Task: estimate the LDA result for tetragonal AgAl<sub>3</sub>Bi<sub>2</sub>Se<sub>2</sub> [No. 115] (under 1 GPa).
Answer: volume 26.6 Å3/atom